Relaxed structures from a DFT study of an O vacancy holding one H in amorphous Sn-Zn oxide (Sn:Zn = 1:1)

They can include metastable forms and reference structures, such as a clean host or a free molecule. Learned potentials proposed many of the starting structures, and made any amorphous part.

A periodic cell (HO92Sn31Zn31, charge +1), relaxed in r2SCAN:
155
Lattice="12.4206 0 0 0 12.4206 0 0 0 12.4206" pbc="T T T"
O 3.27 2.045 0.12
Zn 6.494 11.101 0.146
Zn 11.36 6.845 0.178
Sn 2.686 5.554 0.311
O 11.195 11.447 0.252
O 1.189 4.116 0.393
Zn 8.575 8.564 0.384
Zn 12.309 9.863 0.351
O 8.46 10.657 0.38
O 4.67 6.262 0.462
Zn 2.805 11.566 0.647
H 3.131 9.133 0.901
O 11.217 2.241 1.057
Sn 12.245 0.491 1.226
O 11.346 5.218 1.251
Sn 5.463 4.626 1.39
O 8.217 5.236 1.427
O 8.371 1.093 1.603
O 9.887 7.549 1.593
Zn 9.332 2.691 1.727
O 1.89 6.733 1.729
O 6.907 8.203 1.67
O 1.188 11.434 1.654
Zn 6.468 1.238 1.871
Sn 12.395 3.661 1.949
O 3.36 4.344 1.931
O 6.438 11.494 2.051
O 3.712 0.228 2.18
O 1.153 1.93 2.169
Sn 3.209 2.2 2.219
O 5.27 2.721 2.173
O 11.892 9.329 2.155
Zn 8.585 11.658 2.265
Sn 9.872 5.636 2.503
Sn 2.858 8.4 2.452
Zn 7.092 6.672 2.926
O 11.467 12.31 3.023
O 10.059 3.706 3.191
O 5.879 5.222 3.185
Zn 6.952 9.381 3.217
Sn 10.542 8.456 3.333
Zn 2.556 5.553 3.418
O 8.966 9.774 3.367
O 3.897 10.011 3.377
Sn 0.291 10.722 3.357
Sn 4.999 11.713 3.448
O 0.695 4.458 3.574
O 3.763 7.136 3.634
O 11.303 6.65 3.749
O 1.558 9.108 3.844
O 8.606 5.937 4.047
O 5.664 1.077 4.155
Zn 5.73 3.522 4.166
O 2.825 2.277 4.332
O 8.771 12.245 4.312
O 7.506 2.903 4.47
O 6.361 10.697 4.533
Zn 10.513 0.598 4.636
O 6.764 7.855 4.588
O 11.317 9.84 4.671
O 1.421 11.667 4.715
Zn 1.153 1.167 4.858
Sn 8.917 4.158 5.016
Zn 7.428 1.034 5.127
Zn 4.886 7.573 5.054
Sn 12.397 5.534 5.195
Sn 2.829 10.178 5.173
O 11.78 1.81 5.264
O 2.06 5.545 5.335
Sn 9.217 10.43 5.341
Zn 4.259 1.378 5.486
O 4.1 11.759 5.512
O 4.452 4.026 5.592
O 9.473 8.241 5.608
O 10.731 4.591 5.718
Sn 2.406 3.678 6.11
Zn 12.318 9.12 6.153
O 4.419 9.206 6.162
Sn 7.717 7.311 6.278
O 10.367 11.774 6.313
O 12.215 7.141 6.442
Sn 5.809 10.798 6.488
O 9.179 2.736 6.573
O 8.195 5.345 6.649
O 1.689 9.492 6.622
O 7.723 10.009 6.59
O 1.814 1.748 6.697
O 0.483 4.032 6.731
O 5.675 6.758 6.752
O 6.676 0.236 6.853
Sn 11.242 2.834 6.916
Sn 5.061 4.912 7.329
Zn 10.393 7.695 7.307
O 4.332 1.586 7.401
O 6.431 3.493 7.58
O 11.154 9.586 7.714
Zn 1.124 7.256 7.827
O 3.208 4.196 7.903
O 3.011 6.98 8.011
Zn 4.463 8.232 7.975
Sn 11.393 11.587 8.027
Sn 2.66 0.747 8.177
O 11.022 1.179 8.244
Sn 8.382 3.87 8.169
O 8.283 7.891 8.167
Sn 6.096 1.518 8.376
O 5.837 9.812 8.382
Zn 2.055 10.143 8.382
O 3.565 11.399 8.401
O 10.427 3.983 8.528
Zn 7.937 9.806 8.547
O 0.974 11.931 8.501
O 7.939 2.05 9.046
Zn 9.27 0.746 9.104
O 10.714 6.964 9.062
O 0.868 5.751 9.215
O 0.845 8.749 9.176
O 4.958 5.623 9.265
Sn 2.896 5.562 9.433
O 8.799 11.262 9.391
O 5.678 0.03 9.738
O 7.855 4.891 9.822
Sn 11.481 5.167 9.756
Zn 11.363 8.838 9.778
O 3.48 9.126 9.764
O 2.664 1.492 10.02
O 5.294 2.581 9.965
Zn 8.888 7.328 9.985
Sn 4.803 10.623 10.001
O 11.433 11.067 9.998
Zn 5.892 4.363 10.329
O 12.228 3.367 10.549
Zn 0.69 11.888 10.599
Sn 1.835 8.6 10.88
O 2.958 4.289 11.008
O 9.768 9.016 11.01
O 9.641 0.752 11.089
O 2.623 6.822 11.145
Sn 4.61 1.194 11.206
Sn 9.744 11.091 11.244
Sn 1.637 2.719 11.34
O 10.27 5.735 11.292
Zn 10.794 2.358 11.416
O 5.858 9.639 11.468
O 7.747 7.046 11.594
O 1.544 10.419 11.642
O 3.971 11.73 11.588
O 0.62 0.992 11.807
Sn 8.356 5.044 11.845
O 0.039 8.15 11.792
Zn 8.034 1.506 11.934
O 9.089 3.174 12.099
O 6.448 4.167 12.158
O 6.277 0.809 12.3
Zn 5.965 7.8 12.325

A periodic cell (HO92Sn31Zn31, charge +1), relaxed in HSE06:
155
Lattice="12.4206 0 0 0 12.4206 0 0 0 12.4206" pbc="T T T"
O 3.275 2.051 0.112
Zn 6.505 11.104 0.137
Zn 11.363 6.836 0.17
O 11.219 11.461 0.228
Sn 2.677 5.565 0.301
Zn 12.321 9.865 0.336
O 1.19 4.127 0.38
Zn 8.592 8.563 0.386
O 8.472 10.673 0.382
O 4.649 6.252 0.45
Zn 2.815 11.581 0.65
H 3.145 9.119 0.922
O 11.228 2.242 1.078
Sn 12.255 0.494 1.223
O 11.361 5.219 1.272
Sn 5.423 4.621 1.374
O 8.27 5.259 1.422
O 8.347 1.12 1.618
O 9.914 7.55 1.596
Zn 9.332 2.71 1.729
O 1.905 6.736 1.726
O 6.92 8.196 1.668
O 1.194 11.45 1.651
Zn 6.435 1.235 1.86
Sn 12.416 3.663 1.93
O 3.345 4.341 1.912
O 6.428 11.503 2.046
O 1.166 1.943 2.143
O 11.915 9.345 2.144
O 3.726 0.237 2.18
Sn 3.209 2.197 2.216
O 5.248 2.731 2.169
Zn 8.547 11.681 2.279
Sn 9.898 5.638 2.521
Sn 2.86 8.397 2.464
Zn 7.12 6.649 2.914
O 11.492 12.307 3.016
O 5.881 5.219 3.144
O 10.034 3.714 3.207
Zn 6.971 9.343 3.243
Sn 10.575 8.467 3.302
Sn 0.308 10.727 3.348
Zn 2.545 5.556 3.408
O 8.98 9.736 3.395
O 3.886 10.024 3.375
Sn 5.001 11.705 3.445
O 0.667 4.462 3.561
O 3.754 7.143 3.646
O 11.296 6.667 3.766
O 1.569 9.119 3.835
O 8.62 5.929 4.048
O 5.66 1.061 4.143
Zn 5.731 3.548 4.162
O 2.824 2.283 4.321
O 8.774 12.215 4.32
O 7.492 2.918 4.513
O 6.344 10.675 4.523
Zn 10.529 0.558 4.64
O 6.776 7.825 4.612
O 11.332 9.821 4.652
O 1.433 11.664 4.699
Zn 1.158 1.164 4.874
Sn 8.919 4.162 5.017
Zn 7.423 1.026 5.117
Zn 4.893 7.568 5.064
Sn 12.394 5.516 5.196
Sn 2.836 10.184 5.167
O 11.777 1.785 5.287
O 2.044 5.516 5.321
Sn 9.226 10.399 5.35
Zn 4.257 1.369 5.489
O 4.107 11.75 5.511
O 4.447 4.019 5.609
O 10.734 4.582 5.71
O 9.454 8.243 5.664
Sn 2.408 3.675 6.111
Zn 12.332 9.103 6.14
O 4.419 9.211 6.153
Sn 7.714 7.293 6.303
O 10.388 11.727 6.303
O 12.228 7.124 6.436
Sn 5.81 10.803 6.473
O 9.184 2.754 6.572
O 1.696 9.517 6.608
O 7.722 10.053 6.59
O 1.849 1.748 6.692
O 0.479 4.005 6.711
O 8.211 5.344 6.657
O 6.643 0.243 6.845
O 5.674 6.734 6.76
Sn 11.232 2.829 6.908
Sn 5.05 4.905 7.341
Zn 10.411 7.693 7.313
O 4.33 1.587 7.413
O 6.425 3.509 7.607
O 11.186 9.589 7.715
Zn 1.113 7.239 7.845
O 3.193 4.213 7.894
O 3.004 6.979 8.032
Zn 4.444 8.245 7.972
Sn 11.403 11.586 8.018
Sn 2.659 0.761 8.191
O 10.999 1.162 8.215
Sn 8.382 3.863 8.165
O 8.233 7.9 8.18
Sn 6.088 1.519 8.376
O 5.81 9.846 8.367
Zn 2.032 10.158 8.376
O 3.533 11.418 8.428
O 10.43 3.978 8.521
Zn 7.904 9.824 8.545
O 0.961 11.954 8.496
O 7.934 2.04 9.008
Zn 9.26 0.734 9.115
O 10.703 6.953 9.066
O 0.86 5.731 9.222
O 0.846 8.748 9.176
O 4.943 5.598 9.269
Sn 2.891 5.559 9.436
O 8.782 11.256 9.421
O 5.659 0.037 9.731
Sn 11.476 5.153 9.749
O 7.878 4.866 9.833
Zn 11.361 8.84 9.776
O 3.474 9.139 9.765
O 2.659 1.522 10.015
O 5.304 2.573 9.975
Zn 8.879 7.328 9.974
Sn 4.784 10.639 9.994
O 11.418 11.081 9.983
Zn 5.917 4.355 10.327
O 12.229 3.367 10.556
Zn 0.67 11.889 10.61
Sn 1.835 8.6 10.868
O 2.938 4.301 11.008
O 9.78 9.028 11.023
O 9.638 0.75 11.097
O 2.609 6.825 11.139
Sn 4.607 1.196 11.202
Sn 9.748 11.095 11.246
Sn 1.638 2.725 11.341
O 10.291 5.707 11.292
Zn 10.793 2.361 11.432
O 5.84 9.656 11.457
O 7.761 7.041 11.591
O 1.549 10.408 11.633
O 3.957 11.748 11.57
O 0.628 1.005 11.813
O 0.053 8.145 11.787
Sn 8.372 5.048 11.854
Zn 8.042 1.501 11.962
O 9.089 3.181 12.11
O 6.459 4.203 12.175
O 6.268 0.812 12.29
Zn 5.976 7.806 12.322

A periodic cell (HO92Sn31Zn31, net moment 1 μB), relaxed in r2SCAN:
155
Lattice="12.4206 0 0 0 12.4206 0 0 0 12.4206" pbc="T T T"
Zn 6.656 11.223 0.042
Zn 2.282 11.84 0.003
Zn 11.35 6.916 0.133
O 3.201 1.874 0.165
O 11.2 11.463 0.194
Sn 2.658 5.499 0.338
Zn 12.22 9.828 0.289
O 1.189 4.026 0.428
O 8.508 10.652 0.439
O 4.638 6.24 0.523
Zn 8.515 8.58 0.543
H 3.2 8.993 0.839
O 11.199 2.197 0.964
Sn 12.211 0.494 1.236
O 11.438 5.322 1.18
Sn 5.462 4.579 1.443
O 8.286 5.277 1.449
O 9.911 7.625 1.621
O 1.256 11.507 1.597
O 8.259 1.116 1.668
O 1.872 6.689 1.74
O 6.809 8.241 1.727
Zn 9.281 2.686 1.832
Sn 4.316 11.325 1.938
O 5.215 2.639 2.014
Sn 12.29 3.665 1.977
O 3.347 4.339 1.974
O 6.296 11.465 2.023
O 11.947 9.321 2.117
O 1.089 1.941 2.217
Zn 8.717 11.681 2.243
Sn 3.153 2.27 2.265
Sn 2.98 8.249 2.4
Zn 6.456 1.152 2.474
Sn 9.969 5.7 2.465
O 3.671 0.456 2.928
O 10.356 3.744 3.011
Zn 7.113 6.694 2.973
O 11.467 12.245 2.995
O 5.964 5.155 3.218
Zn 6.549 9.519 3.205
O 4.241 9.825 3.31
O 9.012 9.867 3.287
Sn 0.384 10.704 3.302
Sn 10.562 8.538 3.399
O 0.718 4.498 3.548
Zn 2.536 5.486 3.483
O 3.797 7.006 3.652
O 1.775 9.189 3.708
O 11.353 6.706 3.756
O 8.71 6.015 3.996
O 7.769 3.042 4.224
O 8.747 12.409 4.208
Zn 5.82 3.495 4.319
O 5.834 1.49 4.353
O 2.76 2.406 4.424
Zn 10.528 0.488 4.633
O 6.758 7.862 4.593
O 11.513 9.842 4.632
O 1.52 11.675 4.649
O 6.719 10.795 4.652
Zn 1.176 1.157 4.907
Sn 8.894 4.343 5.094
Zn 4.904 7.468 5.08
Sn 2.966 10.199 5.104
Zn 4.191 1.095 5.176
Zn 7.548 1.207 5.233
Sn 12.417 5.528 5.185
Sn 8.735 10.52 5.213
O 11.765 1.687 5.324
O 2.045 5.55 5.408
O 4.461 4.232 5.601
O 9.447 8.344 5.571
O 10.755 4.55 5.666
O 4.053 11.709 5.859
Sn 2.445 3.656 6.147
Zn 12.4 9.079 6.103
O 4.487 9.162 6.076
O 10.082 11.653 6.249
O 12.202 7.119 6.444
Sn 7.68 7.508 6.374
O 1.787 9.446 6.517
Sn 5.811 10.819 6.466
O 9.104 2.805 6.568
O 0.466 3.991 6.707
O 8.21 5.474 6.693
O 7.604 9.768 6.736
O 1.768 1.749 6.758
O 6.805 0.203 6.912
Sn 11.205 2.818 6.893
O 5.695 6.842 6.852
O 4.337 1.548 7.291
Zn 10.389 7.771 7.279
Sn 5.047 4.984 7.368
O 6.426 3.547 7.538
O 11.271 9.578 7.686
Zn 1.144 7.169 7.792
Sn 11.275 11.591 7.849
O 3.229 4.157 7.955
O 3.03 6.936 8.027
Zn 4.421 8.263 7.978
Sn 2.707 0.719 8.139
O 10.852 1.144 8.163
Sn 8.355 3.903 8.194
Sn 6.063 1.54 8.314
O 8.332 7.894 8.296
Zn 1.853 10.175 8.27
O 0.842 11.964 8.331
O 5.712 9.843 8.398
O 10.413 3.983 8.519
Zn 7.807 9.76 8.698
O 3.324 11.325 8.684
O 7.891 2.078 9.034
O 10.792 6.982 9.024
O 0.903 8.698 9.123
Zn 9.145 0.699 9.152
O 0.883 5.665 9.187
O 4.952 5.631 9.322
Sn 2.901 5.52 9.474
O 8.53 11.265 9.56
O 5.531 0.057 9.659
Sn 11.479 5.165 9.734
Zn 11.407 8.868 9.712
O 11.251 11.15 9.847
O 5.278 2.615 9.934
O 7.84 4.902 9.855
O 2.654 1.494 9.995
O 3.616 8.962 9.959
Sn 4.762 10.605 10.045
Zn 9.001 7.366 10.079
Zn 5.905 4.366 10.355
Zn 0.489 11.956 10.361
O 12.196 3.317 10.559
Sn 1.866 8.575 10.846
O 9.871 9.037 11.021
O 9.565 0.765 11.125
O 2.977 4.223 11.053
Sn 4.631 1.222 11.181
O 10.24 5.778 11.244
O 2.524 6.736 11.163
Sn 9.706 11.095 11.24
Sn 1.619 2.682 11.343
Zn 10.693 2.39 11.409
O 1.36 10.445 11.401
O 5.926 9.701 11.49
O 3.981 11.744 11.638
O 7.764 7.103 11.658
O 0.07 8.156 11.736
O 0.761 0.84 11.811
Sn 8.344 5.081 11.877
Zn 7.969 1.562 12.062
O 9.051 3.204 12.142
O 6.269 0.757 12.24
O 6.454 4.222 12.184
Zn 5.957 7.824 12.342

A periodic cell (HO92Sn31Zn31, net moment 1 μB), relaxed in HSE06:
155
Lattice="12.4206 0 0 0 12.4206 0 0 0 12.4206" pbc="T T T"
Zn 6.66 11.221 0.019
O 3.191 1.888 0.143
Zn 11.348 6.918 0.119
O 11.22 11.472 0.167
Sn 2.639 5.508 0.329
Zn 12.239 9.837 0.255
O 1.182 4.037 0.416
O 8.513 10.643 0.444
O 4.608 6.231 0.519
Zn 8.496 8.573 0.601
H 3.279 8.994 0.869
O 11.215 2.188 0.956
Sn 12.222 0.495 1.226
O 11.459 5.342 1.191
Sn 5.421 4.583 1.43
O 8.341 5.294 1.449
O 9.941 7.628 1.611
O 1.274 11.527 1.578
O 8.244 1.14 1.679
O 1.893 6.704 1.736
Zn 9.293 2.7 1.805
O 6.795 8.221 1.751
Sn 4.329 11.312 1.93
O 5.179 2.649 1.959
Sn 12.289 3.67 1.96
O 3.325 4.336 1.958
O 6.298 11.474 2.007
O 12.008 9.34 2.089
O 1.092 1.96 2.188
Sn 3.14 2.269 2.246
Zn 8.615 11.676 2.27
Zn 6.418 1.179 2.421
Sn 3.008 8.241 2.405
Sn 9.999 5.697 2.482
O 3.67 0.456 2.861
O 10.389 3.741 2.978
Zn 7.132 6.67 3.005
O 11.522 12.248 2.993
O 5.966 5.135 3.187
Sn 10.631 8.557 3.329
Zn 6.492 9.464 3.253
O 4.274 9.828 3.312
O 9.052 9.817 3.321
Sn 0.43 10.717 3.283
O 0.7 4.514 3.528
Zn 2.524 5.487 3.468
O 3.797 7.006 3.666
O 1.822 9.215 3.688
O 11.348 6.727 3.767
O 8.732 5.993 3.997
O 8.745 12.362 4.213
O 5.818 1.505 4.312
O 7.768 3.058 4.293
Zn 5.827 3.507 4.327
O 2.759 2.403 4.414
Zn 10.536 0.437 4.62
O 6.765 7.822 4.646
O 11.562 9.817 4.594
O 1.554 11.675 4.633
O 6.743 10.754 4.664
Zn 1.173 1.152 4.922
Sn 8.878 4.37 5.143
Zn 4.902 7.448 5.107
Sn 2.993 10.207 5.099
Zn 4.202 1.112 5.195
Zn 7.52 1.17 5.191
Sn -0.001 5.505 5.177
Sn 8.743 10.461 5.229
O 11.753 1.648 5.353
O 2.038 5.518 5.396
O 4.464 4.214 5.63
O 10.757 4.537 5.639
O 9.41 8.331 5.668
O 4.085 11.705 5.839
Sn 2.447 3.65 6.142
Zn 0.013 9.065 6.078
O 4.498 9.166 6.07
O 10.096 11.6 6.229
O 12.233 7.101 6.422
Sn 7.659 7.518 6.451
O 1.811 9.467 6.501
Sn 5.82 10.822 6.466
O 9.113 2.84 6.599
O 0.456 3.962 6.68
O 8.216 5.49 6.734
O 1.804 1.748 6.753
O 7.594 9.792 6.77
O 6.776 0.214 6.903
Sn 11.19 2.812 6.883
O 5.676 6.818 6.881
O 4.34 1.544 7.316
Zn 10.434 7.75 7.25
Sn 5.037 4.966 7.392
O 6.426 3.556 7.577
O 11.314 9.59 7.662
Zn 1.139 7.154 7.804
Sn 11.282 11.598 7.821
O 3.206 4.173 7.947
Zn 4.413 8.267 7.981
O 10.825 1.132 8.131
O 3.022 6.94 8.056
Sn 2.708 0.739 8.159
Sn 8.356 3.895 8.219
Sn 6.06 1.537 8.328
Zn 1.826 10.196 8.255
O 0.825 11.985 8.317
O 8.211 7.902 8.375
O 5.668 9.878 8.394
O 10.419 3.983 8.519
Zn 7.745 9.775 8.744
O 3.289 11.348 8.707
O 7.886 2.064 9.023
O 10.772 6.976 9
O 0.897 8.699 9.113
Zn 9.141 0.682 9.171
O 0.871 5.661 9.196
O 4.932 5.6 9.332
Sn 2.89 5.519 9.478
O 8.483 11.267 9.621
O 5.501 0.063 9.662
Sn 11.471 5.165 9.723
Zn 11.398 8.885 9.667
O 11.208 11.184 9.81
O 7.855 4.879 9.879
O 2.647 1.516 9.995
O 5.286 2.604 9.954
O 3.599 8.982 9.967
Sn 4.731 10.62 10.049
Zn 9.002 7.388 10.091
Zn 5.92 4.356 10.368
Zn 0.448 11.961 10.351
O 12.197 3.327 10.559
Sn 1.855 8.57 10.823
O 2.949 4.236 11.05
O 9.913 9.054 11.001
O 9.568 0.761 11.136
Sn 4.627 1.222 11.191
O 10.252 5.774 11.231
O 2.521 6.742 11.156
Sn 9.705 11.092 11.247
Sn 1.611 2.693 11.34
Zn 10.695 2.392 11.414
O 1.359 10.445 11.364
O 5.906 9.707 11.474
O 7.779 7.109 11.683
O 0.102 8.147 11.745
O 3.989 11.75 11.663
O 0.754 0.853 11.797
Sn 8.357 5.093 11.892
Zn 7.979 1.558 12.071
O 9.052 3.216 12.143
O 6.268 0.76 12.227
O 6.465 4.275 12.206
Zn 5.96 7.826 12.341
Zn 2.259 11.862 12.375

A periodic cell (HO92Sn31Zn31, charge -1), relaxed in r2SCAN:
155
Lattice="12.4206 0 0 0 12.4206 0 0 0 12.4206" pbc="T T T"
O 3.234 1.974 0.131
Zn 11.445 6.877 0.216
Zn 6.456 11.109 0.163
Sn 2.636 5.529 0.262
O 4.642 6.218 0.345
O 1.164 4.065 0.384
Zn 8.555 8.588 0.385
Zn 12.402 9.929 0.375
O 8.449 10.702 0.365
O 11.157 11.452 0.363
Zn 2.841 11.322 0.693
O 11.189 2.25 1.126
Sn 12.239 0.502 1.28
O 11.357 5.242 1.264
Sn 5.407 4.618 1.359
O 8.245 5.229 1.423
O 8.366 1.127 1.62
O 9.894 7.581 1.599
Zn 9.305 2.742 1.75
O 1.859 6.665 1.689
O 6.897 8.223 1.672
O 1.197 11.478 1.691
Zn 6.459 1.237 1.87
O 3.35 4.316 1.887
Sn 12.394 3.675 1.965
O 6.44 11.505 2.076
O 3.729 0.217 2.212
O 1.145 1.938 2.192
Sn 3.201 2.176 2.219
O 5.266 2.714 2.179
O 11.94 9.349 2.179
Sn 2.853 8.564 2.337
Zn 8.59 11.68 2.256
Sn 9.875 5.673 2.506
Zn 7.068 6.691 2.927
O 5.863 5.232 3.139
O 11.515 12.315 3.098
O 10.046 3.748 3.213
Zn 6.935 9.414 3.231
Sn 10.57 8.489 3.326
Zn 2.522 5.685 3.364
O 8.97 9.791 3.351
Sn 0.355 10.723 3.407
Sn 5.015 11.751 3.507
O 0.665 4.45 3.601
O 3.72 7.236 3.598
O 3.97 10.063 3.553
O 11.3 6.671 3.758
O 8.589 5.967 4.038
O 1.569 9.15 3.975
Zn 5.726 3.53 4.143
O 5.658 1.117 4.217
O 2.818 2.28 4.344
O 8.782 12.272 4.313
O 7.51 2.935 4.467
O 6.75 7.882 4.587
O 6.426 10.77 4.572
Zn 10.523 0.585 4.682
O 11.312 9.859 4.691
O 1.454 11.697 4.785
Zn 1.121 1.17 4.897
Sn 8.908 4.201 5.024
Zn 4.853 7.617 5.019
Zn 7.448 1.07 5.158
Sn 12.395 5.553 5.213
O 11.752 1.837 5.282
O 2.065 5.558 5.298
Sn 2.858 10.187 5.264
Sn 9.23 10.44 5.32
Zn 4.237 1.388 5.537
O 4.465 4.034 5.577
O 9.485 8.245 5.618
O 4.13 11.78 5.653
O 10.709 4.632 5.752
Sn 2.403 3.683 6.045
Zn 12.379 9.134 6.14
O 4.48 9.214 6.241
Sn 7.71 7.371 6.294
O 10.35 11.753 6.351
O 12.218 7.161 6.456
Sn 5.858 10.831 6.523
O 9.15 2.763 6.588
O 7.754 9.974 6.566
O 1.826 1.749 6.697
O 0.481 4.011 6.663
O 8.162 5.379 6.652
O 1.735 9.47 6.715
O 5.667 6.779 6.755
O 6.737 0.279 6.893
Sn 11.221 2.855 6.934
Sn 5.024 4.937 7.324
Zn 10.417 7.76 7.359
O 4.323 1.542 7.455
O 6.397 3.508 7.603
O 11.273 9.555 7.765
O 3.205 4.093 7.866
O 2.98 6.823 7.916
Zn 1.11 7.28 7.885
Zn 4.345 8.174 7.946
Sn 11.254 11.537 8.143
Sn 2.621 0.714 8.178
Sn 8.344 3.911 8.172
O 8.326 7.921 8.184
O 11.014 1.196 8.258
Sn 6.082 1.529 8.415
O 5.998 9.974 8.41
O 10.388 4.009 8.537
Zn 8.02 9.871 8.523
Zn 1.979 10.151 8.483
O 3.501 11.382 8.534
O 0.906 11.943 8.482
O 0.795 5.585 9.003
Zn 9.283 0.866 9.126
O 7.909 2.105 9.102
O 10.749 7.009 9.122
O 9.117 11.299 9.199
O 4.889 5.575 9.273
O 0.989 8.689 9.327
Sn 2.803 5.436 9.379
O 3.648 9.006 9.634
O 5.693 0.026 9.771
O 7.821 4.912 9.833
Sn 11.46 5.172 9.774
O 5.245 2.557 10.005
Zn 8.912 7.388 10.017
Zn 11.517 8.787 9.963
Sn 4.851 10.579 9.995
O 2.595 1.364 10.067
O 11.524 11.02 10.114
Zn 5.843 4.352 10.354
O 12.201 3.37 10.55
Zn 0.775 11.953 10.581
O 2.957 4.16 10.967
O 2.292 6.579 11.007
Sn 2.078 8.593 11.036
O 9.737 9.049 11.02
O 9.619 0.742 11.107
Sn 4.584 1.135 11.232
Sn 1.608 2.679 11.348
O 10.278 5.754 11.325
Sn 9.807 11.106 11.274
O 5.956 9.619 11.446
Zn 10.824 2.332 11.467
O 7.745 7.055 11.607
O 1.566 10.521 11.622
O 4.086 11.635 11.674
O 0.476 1.041 11.809
Sn 8.36 5.058 11.841
O 0.059 8.219 11.815
Zn 8.023 1.539 11.954
O 9.103 3.182 12.092
O 6.462 4.149 12.167
H 3.316 8.607 12.234
O 6.278 0.827 12.316
Zn 5.924 7.807 12.325

A periodic cell (HO92Sn31Zn31, charge -1), relaxed in HSE06:
155
Lattice="12.4206 0 0 0 12.4206 0 0 0 12.4206" pbc="T T T"
O 3.246 1.988 0.121
Zn 11.443 6.864 0.211
Zn 6.473 11.115 0.152
Sn 2.634 5.539 0.251
O 4.627 6.21 0.341
O 11.181 11.467 0.346
O 1.165 4.078 0.369
Zn 8.572 8.586 0.386
Zn 12.414 9.93 0.362
O 8.464 10.718 0.362
Zn 2.842 11.311 0.679
O 11.205 2.249 1.147
Sn 12.255 0.504 1.281
Sn 5.378 4.615 1.346
O 11.366 5.238 1.288
O 8.287 5.258 1.419
O 8.344 1.15 1.634
O 9.92 7.578 1.601
O 1.866 6.657 1.682
O 6.912 8.219 1.67
O 1.207 11.493 1.695
Zn 9.311 2.753 1.752
Zn 6.428 1.235 1.857
Sn 12.418 3.677 1.945
O 3.34 4.31 1.869
O 6.434 11.514 2.07
O 3.747 0.231 2.206
O 1.163 1.952 2.166
Sn 3.205 2.174 2.212
O 5.251 2.726 2.178
O 11.963 9.365 2.17
Sn 2.842 8.565 2.343
Zn 8.554 11.701 2.273
Sn 9.895 5.671 2.527
Zn 7.094 6.672 2.916
O 5.863 5.233 3.104
O 11.54 12.311 3.093
O 10.012 3.753 3.232
Sn 10.602 8.497 3.294
Zn 6.953 9.379 3.256
Zn 2.52 5.692 3.357
O 8.985 9.75 3.378
Sn 0.373 10.727 3.401
O 3.945 10.088 3.547
Sn 5.014 11.745 3.497
O 0.627 4.447 3.595
O 3.707 7.25 3.608
O 11.29 6.687 3.776
O 8.599 5.959 4.043
O 1.57 9.161 3.982
Zn 5.724 3.555 4.14
O 5.652 1.098 4.206
O 2.817 2.29 4.337
O 8.786 12.238 4.322
O 7.491 2.949 4.513
O 6.762 7.855 4.611
O 6.401 10.747 4.557
Zn 10.54 0.541 4.69
O 11.321 9.837 4.675
O 1.459 11.696 4.776
Zn 1.124 1.168 4.913
Sn 8.907 4.201 5.027
Zn 4.859 7.614 5.024
Zn 7.441 1.059 5.148
Sn 12.391 5.535 5.216
O 11.747 1.813 5.303
O 2.047 5.527 5.282
Sn 2.861 10.197 5.261
Sn 9.243 10.404 5.329
Zn 4.234 1.378 5.538
O 4.46 4.03 5.592
O 10.711 4.621 5.745
O 9.464 8.244 5.679
O 4.133 11.772 5.658
Sn 2.404 3.678 6.045
Zn 12.396 9.116 6.127
O 4.478 9.217 6.232
Sn 7.706 7.347 6.317
O 10.37 11.707 6.346
O 12.231 7.143 6.453
Sn 5.855 10.838 6.507
O 9.156 2.777 6.588
O 7.75 10.024 6.56
O 1.857 1.749 6.693
O 0.476 3.987 6.651
O 8.179 5.375 6.662
O 1.744 9.495 6.707
O 5.668 6.75 6.758
O 6.704 0.288 6.884
Sn 11.212 2.849 6.925
Sn 5.014 4.928 7.333
Zn 10.43 7.763 7.368
O 4.318 1.547 7.465
O 6.392 3.523 7.626
O 11.302 9.556 7.767
O 3.19 4.111 7.856
O 2.971 6.821 7.933
Zn 1.097 7.265 7.907
Zn 4.316 8.188 7.94
Sn 11.257 11.532 8.142
Sn 2.618 0.729 8.191
O 10.997 1.181 8.23
Sn 8.345 3.9 8.169
O 8.273 7.933 8.195
Sn 6.071 1.531 8.414
O 5.974 10.012 8.394
O 10.39 3.999 8.53
Zn 7.992 9.892 8.512
Zn 1.958 10.168 8.48
O 0.895 11.965 8.486
O 3.474 11.404 8.555
O 0.789 5.577 9.029
Zn 9.278 0.854 9.128
O 7.905 2.092 9.064
O 10.733 6.994 9.127
O 9.123 11.289 9.209
O 4.878 5.553 9.272
O 0.991 8.69 9.332
Sn 2.802 5.436 9.381
O 3.641 9.03 9.63
O 5.679 0.036 9.765
O 7.846 4.884 9.844
Sn 11.452 5.154 9.766
O 5.256 2.551 10.014
Zn 8.9 7.397 10.006
Zn 11.519 8.781 9.97
Sn 4.836 10.597 9.986
O 2.591 1.395 10.06
O 11.517 11.028 10.107
Zn 5.87 4.345 10.349
O 12.201 3.367 10.556
Zn 0.761 11.961 10.588
O 2.937 4.171 10.964
O 2.309 6.585 11.001
Sn 2.077 8.593 11.028
O 9.744 9.06 11.03
O 9.617 0.738 11.11
Sn 4.583 1.139 11.228
Sn 1.61 2.686 11.349
O 10.301 5.721 11.326
Sn 9.817 11.11 11.275
O 5.939 9.638 11.434
Zn 10.823 2.336 11.485
O 7.76 7.048 11.602
O 1.566 10.517 11.611
O 4.071 11.653 11.651
O 0.492 1.053 11.822
O 0.069 8.21 11.812
Sn 8.375 5.062 11.851
Zn 8.034 1.53 11.979
O 9.103 3.187 12.107
O 6.472 4.185 12.182
H 3.309 8.612 12.22
O 6.271 0.829 12.304
Zn 5.936 7.815 12.321
